When Li2TlPO4 (No. 121) (-1% uniaxial strain along [100]) is calculated with DFT-PBEsol, the lowest optical phonon at the zone centre (negative if imaginary) is 66.38 cm⁻¹. When Rb2CdF2Cl2 (No. 139) (at 4.5 GPa) is calculated with PET-MAD-S 1.6+D3(BJ) (machine-learned potential), the lowest optical phonon at the zone centre (negative if imaginary) is 62.01 cm⁻¹.